Compound  Symmetry  Method  Bulk modulus B [GPa]
MgNi2H3  I4/mmm  r2SCAN  135
SrLaCu2Ge2N2  P4mm  r2SCAN  104